{"formula": "CuBiO2 (0 1 0) surface", "sg": "C2/m, No. 12", "case": "3.6-Å-thick slab", "xc": "r2SCAN", "VBM depth below vacuum [eV]": 4.85}
{"formula": "HfTiNbSn (1 1 0) surface", "sg": "P4mm, No. 99", "case": "12.3-Å-thick slab", "xc": "OFR2", "calculated band gap [eV]": 0.00}
{"formula": "Ag2RuBr6", "sg": "R-3", "xc": "BEEF-vdW", "second-order elastic constant C44 [GPa]": 3.53, "maximum spin magnetic moment on a single atom [Bohr magnetons]": 1.218, "ν_VRH": 0.318}
{"formula": "Sr2MgGa7", "sg": "P-4m2, No. 115", "xc": "r2SCAN-L", "average DOS within approximately ±0.4 eV of the Fermi level [states/eV per atom]": 0.254}